Calculated properties

HSE06 predicts that Pt substituting for Ni at the NiSi(001)/Si(001) interface (at a coverage of 1.12 × 10¹⁴ atoms cm⁻²) (remark: the contact is strongly strained; an idealized interface; the same calculation in r2SCAN failed its lab check) has an energy relative to the main interface site (in place of Ni, in the first atomic layer of NiSi) of 0.07 eV, an energy relative to the main interface site (in place of Si, in the first atomic layer of Si) of 0.11 eV, an energy relative to the main interface site (in place of Ni, in the fourth atomic layer of NiSi) of 0.00 eV and an energy relative to the main interface site (in place of Ni, in the interior of NiSi) of 0.28 eV.
r2SCAN gives B_Si at the A-type CoSi2/Si(111) interface (at a coverage of 1.95 × 10¹⁴ atoms cm⁻²) (remark: another sort of site lies lower; a nearly equal site gives another shift; the contact is strongly strained; a lone dopant may differ; an idealized interface; this method failed its lab check) an energy relative to the main interface site (in place of Co, in the interior of CoSi2) of 0.13 eV and an energy relative to the main interface site (in place of Si, in the interior of CoSi2) of 0.97 eV.
HSE06 gives Mo_Co substitutional defect at the interface between CoSi2(001) and Si0.5Ge0.5(001) (at a coverage of 1.62 × 10¹⁴ atoms cm⁻²) (remark: the contact is strongly strained; a lone dopant may differ; an idealized interface; the same calculation in r2SCAN failed its lab check) an energy relative to the main interface site (in place of Co, in the third atomic layer of CoSi2) of 0.00 eV and an energy relative to the main interface site (in place of Co, in the interior of CoSi2) of 0.18 eV.
r2SCAN predicts that interstitial iron impurity at the interface between SiO2 and 4H-SiC(0001) (at a coverage of 1.74 × 10¹⁴ atoms cm⁻²) (remark: energies inside the insulator are largely the cost of charging the slab; an idealized interface; this method failed its lab check) has an energy relative to the main interface site (as an interstitial, in the interior of 4H-SiC) of 2.28 eV, an energy relative to the main interface site (as an interstitial, in the interface) of 0.00 eV and an energy relative to the main interface site (as an interstitial, in the interior of SiO2) of 1.27 eV.
r2SCAN gives interstitial hydrogen impurity at the interface between SiO2 and 4H-SiC(0001) (at a coverage of 1.74 × 10¹⁴ atoms cm⁻²) (remark: energies inside the oxide are probably several eV too high; an idealized interface; this method failed its lab check) an energy relative to the main interface site (as an interstitial, in the interior of 4H-SiC) of 0.97 eV, an energy relative to the main interface site (as an interstitial, in the interface) of 0.00 eV and an energy relative to the main interface site (as an interstitial, in the interior of SiO2) of 0.25 eV.
r2SCAN gives interstitial hydrogen at the interface of germanium grown on (111)-oriented silicon (at a coverage of 1.95 × 10¹⁴ atoms cm⁻²) an energy relative to the main interface site (as an interstitial, in the interior of Si) of 0.05 eV, an energy relative to the main interface site (as an interstitial, in the interface) of 0.00 eV, an energy relative to the main interface site (as an interstitial, in the interior of Ge) of 0.06 eV and an energy relative to the main interface site (in place of Ge, in the interior of Ge) of 0.12 eV.
r2SCAN predicts that interfacial Sb_Si in the rough model of SiO2 on Si(001) (at a coverage of 1.69 × 10¹⁴ atoms cm⁻²) (remark: energies inside the oxide are probably several eV too high; an idealized interface; this method failed its lab check) has an energy relative to the main interface site (in place of Si, in the interior of Si) of 0.08 eV, an energy relative to the main interface site (in place of Si, in the sixth atomic layer of Si) of 0.10 eV, an energy relative to the main interface site (in place of Si, in the third atomic layer of Si) of 0.00 eV, an energy relative to the main interface site (in place of Si, in the first atomic layer of Si) of 1.12 eV, an energy relative to the main interface site (in place of Si, in the second atomic layer of Si) of 0.11 eV and an energy relative to the main interface site (in place of O, in the interface) of 0.02 eV.
HSE06 predicts that Sb in place of As at the interface of In0.5Al0.5As on In0.5Ga0.5As(001) (1.44×10¹⁴ per cm²) has an energy relative to the main interface site (in place of As, in the interior of In0.5Ga0.5As) of 0.00 eV, an energy relative to the main interface site (in place of As, in the third atomic layer of In0.5Ga0.5As) of 0.00 eV, an energy relative to the main interface site (in place of As, in the first atomic layer of In0.5Ga0.5As) of 0.06 eV and an energy relative to the main interface site (in place of As, in the interior of In0.5Al0.5As) of 0.12 eV.
HSE06 gives substitutional P on the Ge or Si site at the SiO2/Si0.5Ge0.5(001) heterointerface (at a coverage of 1.62 × 10¹⁴ atoms cm⁻²) (remark: energies inside the oxide are probably several eV too high; an idealized interface; this method failed its lab check) an energy relative to the main interface site (in place of Ge, in the interior of Si0.5Ge0.5) of 0.25 eV, an energy relative to the main interface site (in place of Ge, in the second atomic layer of Si0.5Ge0.5) of 0.00 eV and an energy relative to the main interface site (in place of Si, in the interior of SiO2) of 4.49 eV.
r2SCAN gives Si_Ga at the Au(001)/β-Ga2O3(100) interface (at a coverage of 2.83 × 10¹⁴ atoms cm⁻²) (remark: a lone dopant may differ; an idealized interface; this method failed its lab check on Si and Ge) an energy relative to the main interface site (in place of Ga, in the interior of β-Ga2O3) of 0.72 eV, an energy relative to the main interface site (in place of Ga, in the sixth atomic layer of β-Ga2O3) of 1.38 eV, an energy relative to the main interface site (in place of Ga, in the fourth atomic layer of β-Ga2O3) of 0.13 eV, an energy relative to the main interface site (in place of Ga, in the second atomic layer of β-Ga2O3) of 0.00 eV and an energy relative to the main interface site (in place of Ga, in the first atomic layer of β-Ga2O3) of 0.91 eV.
HSE06 gives interfacial S impurity on an carbon lattice site, TiC(111) on 4H-SiC(0001) (at a coverage of 3.05 × 10¹⁴ atoms cm⁻²) (remark: a lone dopant may differ; an idealized interface; the same calculation in r2SCAN failed its lab check on Si and Ge) an energy relative to the main interface site (in place of C, in the interior of 4H-SiC) of 3.28 eV, an energy relative to the main interface site (in place of C, in the fourth atomic layer of 4H-SiC) of 3.36 eV, an energy relative to the main interface site (in place of C, in the second atomic layer of TiC) of 0.00 eV and an energy relative to the main interface site (in place of C, in the interior of TiC) of -0.18 eV.
r2SCAN predicts that interstitial fluorine at the interface of germanium grown on (001)-oriented silicon (at a coverage of 1.69 × 10¹⁴ atoms cm⁻²) has an energy relative to the main interface site (as an interstitial, in the interior of Si) of 0.17 eV, an energy relative to the main interface site (as an interstitial, in the interface) of 0.00 eV and an energy relative to the main interface site (as an interstitial, in the interior of Ge) of 0.04 eV.
HSE06 gives aluminum occupying Ge or Si lattice sites at the interface of germanium on (001)-oriented silicon (at a coverage of 1.69 × 10¹⁴ atoms cm⁻²) an energy relative to the main interface site (in place of Si, in the interior of Si) of 0.66 eV, an energy relative to the main interface site (in place of Ge, in the second atomic layer of Ge) of 0.00 eV and an energy relative to the main interface site (in place of Ge, in the interior of Ge) of -0.10 eV.
r2SCAN predicts that Ge→C substitution at the NiGe(001)/Ge(001) junction interface (at a coverage of 1.03 × 10¹⁴ atoms cm⁻²) (remark: another sort of site lies lower; the contact is strongly strained; an idealized interface; this method failed its lab check) has an energy relative to the main interface site (in place of Ni, in the interior of NiGe) of 1.09 eV and an energy relative to the main interface site (in place of Ge, in the interior of NiGe) of 1.15 eV.
r2SCAN gives N occupying the Si site at the junction of C49 TiSi2(131) with Si(111) (at a coverage of 1.3 × 10¹⁴ atoms cm⁻²) (remark: another sort of site lies lower; a nearly equal site gives another shift; an idealized interface; this method failed its lab check) an energy relative to the main interface site (in place of Si, in the interior of Si) of 1.66 eV, an energy relative to the main interface site (in place of Si, in the sixth atomic layer of Si) of 1.50 eV, an energy relative to the main interface site (in place of Si, in the third atomic layer of Si) of 0.81 eV, an energy relative to the main interface site (in place of Si, in the second atomic layer of Si) of 0.09 eV, an energy relative to the main interface site (in place of Si, in the first atomic layer of Si) of 0.20 eV and an energy relative to the main interface site (as an interstitial, in the interface) of -0.89 eV.
r2SCAN gives In0.25Ga0.75N on (0001) GaN with C substitution for N at the interface (at a coverage of 2.85 × 10¹⁴ atoms cm⁻²) an energy relative to the main interface site (in place of N, in the interior of GaN) of 0.20 eV, an energy relative to the main interface site (in place of N, in the sixth atomic layer of GaN) of 0.20 eV, an energy relative to the main interface site (in place of N, in the fourth atomic layer of GaN) of 0.20 eV, an energy relative to the main interface site (in place of N, in the second atomic layer of GaN) of 0.13 eV, an energy relative to the main interface site (in place of N, in the first atomic layer of In0.25Ga0.75N) of 0.00 eV and an energy relative to the main interface site (in place of N, in the interior of In0.25Ga0.75N) of 0.00 eV.